Computed values

According to r²SCAN+rVV10 on rev-vdW-DF2 geometries, an ordered monolayer of the phosphonic acid C10H6F17O3P (R-PO(OH)2 → RPO3H* + ½ H2, R = 1H,1H,2H,2H-perfluorodecyl) on bare Al(111) surface (2.9 molecules per nm², 1 per cell) (remark: not checked against measurements) has a work function of the uncoated surface of 4.13 eV.

At the optB88-vdW on rev-vdW-DF2 geometries level, an ordered monolayer of the thiol C12H23F3S (R-SH → RS* + ½ H2, R = 12,12,12-trifluorododecyl) on bare Ta(110) (3.26 molecules per nm², 1 per cell) (remark: not checked against measurements; noisy by about 0.05 eV) shows a work function of the uncoated surface of 4.98 eV.

At the rev-vdW-DF2 level, an ordered monolayer of the amine C18H39N (R-NH2 → RNH2*, R = octadecyl) on clean β-Mo2N(001) slab (3.69 molecules per nm², 2 per cell) (remark: not checked against measurements; r2SCAN+rVV10's magnetism here may be an artefact) shows a work function of the uncoated surface of 4.13 eV.

According to optB88-vdW on rev-vdW-DF2 geometries, an ordered monolayer of the phosphonic acid C11H23O3P (R-PO(OH)2 → RPO3H* + ½ H2, R = undec-10-enyl) on bare Ni(111) surface (4.81 molecules per nm², 1 per cell) (remark: not checked against measurements; noisy by about 0.05 eV) has a work function of the uncoated surface of 5.39 eV.